Cs2UO2(P2O7) (space group Pmmn), point defect N_{O}, Wyckoff site 2b, x = 0.25, y = 0.75, z = 0.09 / r2SCAN with HSE06 band edges / luminescence band width at room temperature for capture of a hole by the defect with charge -1 0.66 eV
ZnPtF6 (space group R-3), point defect O_{F} / r2SCAN with HSE06 band edges / luminescence band width at room temperature for capture of a hole by the defect with charge -1 0.50 eV